DFT results

Formula	Space group	Functional	Result
Cs2OsO2Br4	I4/mmm	r²SCAN+rVV10	splitting of the top two valence bands 0.86 eV
monoclinic C10H14N8NiO2	C2/m, #12	r²SCAN+rVV10	θ_CW -1.8 K
Ba2LaSbO6	Fm-3m	r²SCAN shifted to the HSE06 gap	static refractive index n(0) 1.94; high-frequency dielectric constant 3.77; real refractive index (589 nm) 1.97; Abbe's number 42; direct absorption edge (α = 1 μm⁻¹) 6.47 eV; calculated excess of the optical onset over the energy gap 0.65 eV
C14H8N2O6U	P-1	r²SCAN+rVV10	stiffness coefficient c11 35.7 GPa; stiffness coefficient c12 21.7 GPa; stiffness coefficient c13 37.4 GPa; stiffness coefficient c22 31.0 GPa; stiffness coefficient c23 39.5 GPa; stiffness coefficient c33 82.5 GPa
rhombohedral KTiS2	R3m, #160	DFT (r2SCAN)	avg. Bader charge (K) 0.79 e; avg. Bader charge (Ti) 1.74 e; avg. Bader charge (S) -1.26 e
monoclinic TiPd2Au2	C2/m, #12	DFT (r2SCAN)	electronic density of states N(E_F) with SO coupling 0.53 per eV per atom
monoclinic Rb2Zn3(P2O7)2	P2_1, #4	r²SCAN shifted to the HSE06 gap	direct absorption edge (α = 1 μm⁻¹) 7.00 eV; calculated excess of the optical onset over the energy gap 0.78 eV; direct absorption edge (α = 10 μm⁻¹) 7.85 eV; coefficient of direct absorption for 589 nm light 0.00 per μm; ideal solar cell efficiency for a 0.5 μm thick absorber with direct absorption only 0.0 %
trigonal Ni3CuGa2	P-3m1, #164	DFT (r2SCAN)	plasma frequency ω_p 5.60 eV; Fermi velocity v_F (rms) 5.19 ×10⁵ m/s; ρ_0λ product 8.70 ×10⁻¹⁶ Ω m²; lowest plasma frequency ω_p 5.10 eV; highest plasma frequency ω_p in any direction 5.83 eV; resistivity × MFP along the best axis 8.04 ×10⁻¹⁶ Ω m²
trigonal BaBiTaO6	P-31c, #163	DFT (r2SCAN)	basal-plane hole effective mass 12 m_0; hole mass parallel to the c-axis 7.4 m_0
Ga2Se2S	I41md	r²SCAN+rVV10 shifted to the HSE06 gap	direct absorption edge (α = 1 μm⁻¹) 2.95 eV; calculated excess of the optical onset over the energy gap 0.06 eV; direct absorption edge (α = 10 μm⁻¹) 3.88 eV; coefficient of direct absorption for 589 nm light 0.00 per μm; ideal solar cell efficiency for a 0.5 μm thick absorber with direct absorption only 5.0 %
Rb2CrU2Se6	C2/m	r²SCAN+rVV10	avg. Bader charge (Rb) 0.81 e; avg. Bader charge (Cr) 1.27 e; avg. Bader charge (U) 1.92 e; avg. Bader charge (Se) -1.12 e
BiIn3S4	Cc	r²SCAN+rVV10	stiffness coefficient c11 74.6 GPa; stiffness coefficient c12 28.9 GPa; stiffness coefficient c13 28.3 GPa; stiffness coefficient c22 61.9 GPa; stiffness coefficient c23 24.1 GPa; stiffness coefficient c33 50.7 GPa
triclinic MnIn(BO3)2	P-1, #2	r²SCAN+U	maximum spin moment within an atomic sphere 3.42 μ_B
C6H2N3O7Tl	P21/c	r²SCAN+rVV10	energy above the convex hull 659 meV/atom; E_coh 4.83 eV per atom; calculated density 3.28 g/cm³; E_form (SOC) -0.212 eV per atom
orthorhombic TiSbS3	Pnma, #62	r²SCAN+rVV10	electronic density of states N(E_F) with SO coupling 0.20 per eV per atom
monoclinic CrTiSe3	P2_1/m, #11	DFT (r2SCAN)	μ_0M 0.45 T; spin polarization at E_F 100 %
half-Heusler YPtSb	-	r²SCAN + SOC	valence-band split-off energy 0.72 eV; VB spin splitting 2 meV; conduction-electron spin splitting 0.00 meV
Na4Rh3IrS8	R-3m	hybrid DFT (HSE06)	calculated energy gap 1.89 eV
rhombohedral NaLuO2	R-3m, #166	DFT (r2SCAN)	average Bader volume per Na atom 8.3 Å^3; average Bader volume per Lu atom 11.8 Å^3; average Bader volume per O atom 16.1 Å^3
tetragonal Yb2InGe2	P4/mbm, #127	DFT (r2SCAN)	reflectivity at 450 nm 52 %; reflectivity at 550 nm 50 %; reflectivity at 633 nm 51 %; reflectivity at 650 nm 52 %
ThCu2In	P63/mmc	DFT (r2SCAN)	real part of the dielectric constant at a wavelength of 633 nm -8.8; optical dielectric constant (imaginary part, 633 nm) 22
hexagonal Hf3Zr3CoAs2	P-62m, #189	DFT (r2SCAN)	energy width ΔE of the hyperbolic window 0.00 eV; average interband ε₂ between 800 and 2500 nm 31
hexagonal LaMgAl	P-62m, #189	DFT (r2SCAN)	σ_abs/V for a small spherical nanoparticle in water at λ = 400–700 nm 17 μm²/μm³; σ_abs/V for a small spherical nanoparticle in water at λ = 700–1350 nm 3.4 μm²/μm³
cubic Rb8Ga5H15	Fd-3, #203	r²SCAN + SOC	VB spin splitting 0.00 meV; α (VB spin splitting) 0.00 eV Å; conduction-electron spin splitting 0.00 meV; spin-splitting coefficient α_CB 0.00 eV Å